Simulation summary

DFT-PBEsol run on Co6 Sc1 Ti5 (space group Immm), Co_Ti^0 (site 2 of 3), 24-atom cell finished: average DOS within approximately ±0.4 eV of the Fermi level = 0.918 states/eV per atom, total magnetization of the cell = 0.000 μ_B, maximum site-projected spin moment = 0.000 μ_B
r2SCAN+rVV10 run on Co1 O6 Se1 Sr1 (space group P312), Li_i^0, 27-atom cell finished: average DOS within approximately ±0.4 eV of the Fermi level = 0.180 states/eV per atom, spin polarization near the Fermi level = -94.61 %, total magnetization of the cell = 2 μ_B, maximum site-projected spin moment = 0.485 μ_B
SOGGA run on Al1 C2 Ga1 Ta4 (space group P-6m2), B_C, 1 in 8 finished: average DOS within approximately ±0.4 eV of the Fermi level = 0.324 states/eV per atom
r2SCAN+rVV10 run on Cu4 In1 Mg1 (space group F-43m), Al_In, 1 in 4 finished: average DOS within approximately ±0.4 eV of the Fermi level = 0.384 states/eV per atom
DFT-PBEsol run on Hf1 Si4 Ti5 (space group P4/m) finished: average DOS within approximately ±0.4 eV of the Fermi level = 0.737 states/eV per atom, Hf3Si2–Ti3Si2 mixing energy (P4/mbm endmembers as reference) = 16.85 meV atom⁻¹
hybrid DFT (HSE06) run on Co4 Mg3 Si4 (space group I-43m), Zn_Mg, 1 in 12 finished: average DOS within approximately ±0.4 eV of the Fermi level = 0.279 states/eV per atom
HSE03 run on Au2 Pd7 (space group P-31m), Au_Pd^0 (next to 2 Au and 10 Pd), 27-atom cell finished: average DOS within approximately ±0.4 eV of the Fermi level = 1.041 states/eV per atom
r2SCAN+SOC run on Ag2 Au3 Sr1 (space group P6/mmm), Ag_Au^0, 36-atom cell finished: average DOS within approximately ±0.4 eV of the Fermi level = 0.372 states/eV per atom
DFT (r2SCAN) run on Hf1 N4 Ti2 (space group Cmcm) finished: average DOS within approximately ±0.4 eV of the Fermi level = 0.069 states/eV per atom
DFT-PBEsol run on Hf2 Nb1 O8 Ti1 (space group P1), V_O^0 (site 3 of 4), 36-atom cell finished: average DOS within approximately ±0.4 eV of the Fermi level = 0.387 states/eV per atom, spin polarization near the Fermi level = 27.96 %, total magnetization of the cell = 2.298 μ_B, maximum site-projected spin moment = 0.510 μ_B
r2SCAN+rVV10 run on Nb1 Te4 W1 (space group P-3m1), In_W, 1 in 6 finished: average DOS within approximately ±0.4 eV of the Fermi level = 0.635 states/eV per atom
DFT (r2SCAN) run on Ge2 La2 Pd1 (space group C2/m), Ge_Pd^0, 30-atom cell finished: average DOS within approximately ±0.4 eV of the Fermi level = 0.542 states/eV per atom
mBEEF run on Au5 Ga2 La1 Sn1 (space group P4/mmm) finished: average DOS within approximately ±0.4 eV of the Fermi level = 0.384 states/eV per atom
SG4 run on Pd3Se4 (space group C2/m) finished: average DOS within approximately ±0.4 eV of the Fermi level = 0.510 states/eV per atom
DFT-PBEsol run on Ga3 Rh2 Ru1 Sc3 (space group P-62m), Ga_Rh^0, 27-atom cell finished: average DOS within approximately ±0.4 eV of the Fermi level = 0.654 states/eV per atom
HISS run on Co5 Cu2 Ni1 (space group Pmm2), V_Ni^0, 32-atom cell (remark: doubtful: the cells may be in different spin or electronic states, so their differences needn't come from the stated change) finished: average DOS within approximately ±0.4 eV of the Fermi level = 0.267 states/eV per atom, spin polarization near the Fermi level = -19.52 %, total magnetization of the cell = 41.65 μ_B, maximum site-projected spin moment = 2.262 μ_B
DFT (r2SCAN) run on Ag2CuAl2 (space group R-3m), neutral Cu interstitial, 35-atom cell (remark: doubtful: the cells may differ in a second way, such as a distortion that only some of them made, so their differences needn't come from the stated change) finished: average DOS within approximately ±0.4 eV of the Fermi level = 0.260 states/eV per atom
vdW-DF-cx run on In5 Rh1 (space group Pmma) finished: average DOS within approximately ±0.4 eV of the Fermi level = 0.368 states/eV per atom
DFT-PBEsol run on Ag4 Cu2 O8 Zn1 (space group I4/mmm) finished: average DOS within approximately ±0.4 eV of the Fermi level = 0.458 states/eV per atom
GFN1-xTB (tight binding) run on 1T-NbSe2 (space group P-3m1), Sc substituting for Nb, 11.1% Sc (remark: doubtful: it relaxed to a cell whose proportions differ from the given one's by over 8%) finished: average DOS within approximately ±0.4 eV of the Fermi level = 1.044 states/eV per atom
TM run on nine-layer rhombohedral barium ruthenate, Pt_Ru (site 1 of 2), 1 in 6 finished: average DOS within approximately ±0.4 eV of the Fermi level = 0.578 states/eV per atom
DFT-PBEsol run on Al2 Pd1 (space group Fm-3m), Mn_Pd, 1 in 16 (remark: doubtful) finished: average DOS within approximately ±0.4 eV of the Fermi level = 0.391 states/eV per atom, total magnetization of the cell = 2.658 μ_B
DFT-PBEsol run on Ba2 Cu1 Ir1 O6 (space group I4/m) (remark: doubtful) finished: average DOS within approximately ±0.4 eV of the Fermi level = 0.835 states/eV per atom, maximum site-projected spin moment = 0.000 μ_B, spin polarization near the Fermi level = 22.43 %
GAM run on Al1 As3 In4 N2 (space group Cm) finished: average DOS within approximately ±0.4 eV of the Fermi level = 0.124 states/eV per atom
hybrid DFT (HSE06) run on Ta7Nb7V7C12P2 (space group P1), close pair finished: average DOS within approximately ±0.4 eV of the Fermi level = 0.330 states/eV per atom
DFT (r2SCAN) run on D022 TiAl3 (space group I4/mmm), In substituting for Ti, 1 in 16 finished: average DOS within approximately ±0.4 eV of the Fermi level = 0.419 states/eV per atom
r2SCAN+SOC run on Ge4 La3 Pd4 (space group C2/m), Ga_Ge (5-fold site), 1 in 12 finished: average DOS within approximately ±0.4 eV of the Fermi level = 0.606 states/eV per atom
DFT (r2SCAN) run on Magnéli phase Ti5O9, Ca_Ti (site 5 of 6), 1 in 10 finished: average DOS within approximately ±0.4 eV of the Fermi level = 0.308 states/eV per atom, spin polarization near the Fermi level = 38.74 %, total magnetization of the cell = 1.947 μ_B, maximum site-projected spin moment = 0.523 μ_B
DFT (r2SCAN) run on Au1 In1 Mg2 (space group P4/mmm), Ca_Mg, 1 in 16 finished: average DOS within approximately ±0.4 eV of the Fermi level = 0.329 states/eV per atom
PBEsol+SOC run on C3 Ta1 V1 W1 (space group P3m1) finished: average DOS within approximately ±0.4 eV of the Fermi level = 0.494 states/eV per atom
HISS run on MnPd5As (space group P4/mmm) finished: average DOS within approximately ±0.4 eV of the Fermi level = 0.216 states/eV per atom, spin polarization near the Fermi level = 18.46 %, maximum site-projected spin moment = 4.625 μ_B
DFT (LDA) run on Ag1 Hf1 Pt6 (space group P4/mmm) finished: average DOS within approximately ±0.4 eV of the Fermi level = 0.787 states/eV per atom